Simulation summary

Sr₂Si₃ (Cmcm, No. 63), -1.2% biaxial strain in the (001) plane; DFT-r2SCAN; lattice parameter a: 4.717 angstrom; b lattice parameter: 25.38 angstrom; c lattice constant: 4.061 angstrom; crystal density: 3.546 g/cc; average nearest-neighbour interatomic distance: 2.733 angstrom; smallest first-neighbour distance of silicon: 2.336 angstrom [measured: unstrained Sr2Si3 (phase not stated): density 3.197 g/cm³ (X-ray)]
AlB₃As₄ (R3m, No. 160); PET-OMat-S (machine-learned potential); formation energy per atom: 0.04 eV/atom
Ru2Ir3Co (Amm2); DFT-PBEsol; net spin moment: 0.14 Bohr magnetons per atom
BiIn₂As (P-4m2, No. 115); SCAN+rVV10; formation energy per atom: -0.13 eV/atom